First-principles data

diamond cubic Si (Fd-3m), In on Si's site next to interstitial Co, charge 0, spin 1, about C3v symmetry, nucleus: Si with 4 Si at 2.35 to 2.36 Å, 4.51 Å from the atom with the most spin, mean of 3 alike
functional: HSE06
remark: the isotropic part lacks core polarization
principal ²⁹Si hyperfine value (smallest in size): -2.98 MHz
principal ²⁹Si hyperfine value (middle in size): -3.12 MHz
principal ²⁹Si hyperfine value (largest in size): -4.27 MHz

α-quartz SiO2 (No. 154), Na–B defect pair (Na_{i}–B_{Si}), charge +1, spin 1/2, about C1 symmetry, nucleus: Si with 4 O at 1.59 to 1.67 Å, 1.67 Å from the atom with the most spin
functional: HSE06
remark: not fully relaxed; the isotropic part lacks core polarization
principal ²⁹Si hyperfine value (smallest in size): 32.9 MHz
principal ²⁹Si hyperfine value (middle in size): 35.1 MHz
principal ²⁹Si hyperfine value (largest in size): 35.3 MHz

4H-SiC, Ca substitutional on Si (CaSi), 4H polytype, charge +1, spin 3/2, on the quasi-cubic site of Si, about Cs symmetry, nucleus: Si with 4 C at 1.86 to 1.89 Å, 1.86 Å from the atom with the most spin, mean of 6 alike
functional: HSE06
remark: a state with opposed spins is lower; the ground state is unsure; the isotropic part lacks core polarization
principal ²⁹Si hyperfine value (smallest in size): 9.09 MHz
principal ²⁹Si hyperfine value (middle in size): 9.21 MHz
principal ²⁹Si hyperfine value (largest in size): 9.60 MHz

HfSiO4 (I41/amd), La on Hf's site next to a vacancy of O, charge +2, spin 1/2, about C1 symmetry, nucleus: Si with 4 O at 1.61 to 1.65 Å, 2.88 Å from the atom with the most spin
functional: HSE06
remark: the defect's images may have set the spin's place; the isotropic part lacks core polarization
principal ²⁹Si hyperfine value (smallest in size): 10.6 MHz
principal ²⁹Si hyperfine value (middle in size): 12.0 MHz
principal ²⁹Si hyperfine value (largest in size): 12.4 MHz

zinc-blende SiGe, Ni substitutional on Si (NiSi), an ordered alloy, charge -2, spin 1, about C3v symmetry, nucleus: Si with 4 Ge at 2.38 to 2.41 Å, 4.02 Å from the atom with the most spin, mean of 3 alike
functional: HSE06
remark: rough, as it's sensitive to the k-mesh; the isotropic part lacks core polarization
principal ²⁹Si hyperfine value (smallest in size): 4.27 MHz
principal ²⁹Si hyperfine value (middle in size): 4.38 MHz
principal ²⁹Si hyperfine value (largest in size): 4.81 MHz